Calculated properties

formula	system	functional	remark	result
gaseous SiCl3(SH)	name: trichloro(sulfanyl)silane	G0W0@ωB97X-D3(BJ)//ωB97X-D3(BJ)	-	IE of occupied level 1, numbered from the top with degenerate levels merged 10.6 eV; IE of occupied level 2, numbered from the top with degenerate levels merged 12.0 eV; IE of occupied level 3, numbered from the top with degenerate levels merged 12.4 eV; IE of occupied level 4, numbered from the top with degenerate levels merged 13.1 eV; IE of occupied level 5, numbered from the top with degenerate levels merged 13.9 eV; IE of occupied level 6, numbered from the top with degenerate levels merged 14.9 eV
gaseous SnCl2(NH3)	name: amminedichlorotin	G0W0@ωB97X-D3(BJ)//ωB97X-D3(BJ)	-	IE of occupied level 1, numbered from the top with degenerate levels merged 9.3 eV
gaseous C6H5Br	name: bromobenzene	G0W0@ωB97X-D3(BJ)//ωB97X-D3(BJ)	-	IE of occupied level 1, numbered from the top with degenerate levels merged 9.1 eV; IE of occupied level 2, numbered from the top with degenerate levels merged 9.6 eV; IE of occupied level 3, numbered from the top with degenerate levels merged 10.7 eV; IE of occupied level 4, numbered from the top with degenerate levels merged 11.3 eV; IE of occupied level 5, numbered from the top with degenerate levels merged 12.4 eV; IE of occupied level 6, numbered from the top with degenerate levels merged 12.8 eV
gaseous Ir(C2H4)2	name: bis(ethylene)iridium	G0W0@ωB97X-D3(BJ)//ωB97X-D3(BJ)	not checked against measurements	IE of occupied level 1, numbered from the top with degenerate levels merged 7.3 eV; IE of occupied level 2, numbered from the top with degenerate levels merged 7.8 eV; IE of occupied level 3, numbered from the top with degenerate levels merged 8.1 eV; IE of occupied level 4, numbered from the top with degenerate levels merged 8.2 eV; IE of occupied level 5, numbered from the top with degenerate levels merged 8.8 eV; IE of occupied level 6, numbered from the top with degenerate levels merged 8.9 eV
gaseous RuCl2(CO)3	name: tricarbonyldichlororuthenium	G0W0@ωB97X-D3(BJ)//ωB97X-D3(BJ)	not checked against measurements	IE of occupied level 1, numbered from the top with degenerate levels merged 9.8 eV; IE of occupied level 2, numbered from the top with degenerate levels merged 10.0 eV; IE of occupied level 3, numbered from the top with degenerate levels merged 10.3 eV; IE of occupied level 4, numbered from the top with degenerate levels merged 10.6 eV; IE of occupied level 5, numbered from the top with degenerate levels merged 11.8 eV; IE of occupied level 6, numbered from the top with degenerate levels merged 12.0 eV
gaseous AlCl(AsH3)	name: (arsine)chloroaluminium	G0W0@ωB97X-D3(BJ)//ωB97X-D3(BJ)	-	IE of occupied level 1, numbered from the top with degenerate levels merged 8.6 eV
gaseous Rh(cod)	name: (1,5-cyclooctadiene)rhodium	G0W0@ωB97X-D3(BJ)//ωB97X-D3(BJ)	not checked against measurements	IE of occupied level 1, numbered from the top with degenerate levels merged 6.0 eV; IE of occupied level 2, numbered from the top with degenerate levels merged 6.8 eV; IE of occupied level 3, numbered from the top with degenerate levels merged 7.3 eV; IE of occupied level 4, numbered from the top with degenerate levels merged 7.4 eV; IE of occupied level 5, numbered from the top with degenerate levels merged 7.7 eV; IE of occupied level 6, numbered from the top with degenerate levels merged 7.8 eV
gaseous RuO4	name: ruthenium tetroxide	G0W0@ωB97X-D3(BJ)//ωB97X-D3(BJ)	not checked against measurements	IE of occupied level 1, numbered from the top with degenerate levels merged 12.6 eV; IE of occupied level 2, numbered from the top with degenerate levels merged 13.4 eV; IE of occupied level 3, numbered from the top with degenerate levels merged 13.9 eV; IE of occupied level 4, numbered from the top with degenerate levels merged 17.6 eV; IE of occupied level 5, numbered from the top with degenerate levels merged 17.8 eV; IE of occupied level 6, numbered from the top with degenerate levels merged 30.3 eV
gaseous MoCl2I	name: dichloroiodomolybdenum	G0W0@ωB97X-D3(BJ)//ωB97X-D3(BJ)	not checked against measurements	IE of occupied level 1, numbered from the top with degenerate levels merged 8.9 eV; IE of occupied level 2, numbered from the top with degenerate levels merged 9.2 eV; IE of occupied level 3, numbered from the top with degenerate levels merged 9.7 eV; IE of occupied level 4, numbered from the top with degenerate levels merged 10.4 eV; IE of occupied level 5, numbered from the top with degenerate levels merged 11.3 eV; IE of occupied level 6, numbered from the top with degenerate levels merged 11.5 eV
gaseous IrCp(CO)(NH3)	name: ammine(carbonyl)(cyclopentadienyl)iridium	G0W0@ωB97X-D3(BJ)//ωB97X-D3(BJ)	not checked against measurements	IE of occupied level 1, numbered from the top with degenerate levels merged 6.1 eV; IE of occupied level 2, numbered from the top with degenerate levels merged 7.1 eV; IE of occupied level 3, numbered from the top with degenerate levels merged 8.0 eV; IE of occupied level 4, numbered from the top with degenerate levels merged 8.6 eV; IE of occupied level 5, numbered from the top with degenerate levels merged 9.4 eV; IE of occupied level 6, numbered from the top with degenerate levels merged 9.8 eV
gaseous Ir(CO)3(NO)	name: tricarbonyl(nitrosyl)iridium	G0W0@ωB97X-D3(BJ)//ωB97X-D3(BJ)	not checked against measurements	IE of occupied level 1, numbered from the top with degenerate levels merged 8.8 eV; IE of occupied level 2, numbered from the top with degenerate levels merged 9.6 eV; IE of occupied level 3, numbered from the top with degenerate levels merged 11.0 eV; IE of occupied level 4, numbered from the top with degenerate levels merged 16.3 eV; IE of occupied level 5, numbered from the top with degenerate levels merged 16.8 eV; IE of occupied level 6, numbered from the top with degenerate levels merged 17.9 eV
gaseous IrMe(CO)	name: carbonyl(methyl)iridium	G0W0@ωB97X-D3(BJ)//ωB97X-D3(BJ)	not checked against measurements	IE of occupied level 1, numbered from the top with degenerate levels merged 7.8 eV; IE of occupied level 2, numbered from the top with degenerate levels merged 8.1 eV; IE of occupied level 3, numbered from the top with degenerate levels merged 9.3 eV; IE of occupied level 4, numbered from the top with degenerate levels merged 9.6 eV; IE of occupied level 5, numbered from the top with degenerate levels merged 11.7 eV; IE of occupied level 6, numbered from the top with degenerate levels merged 14.3 eV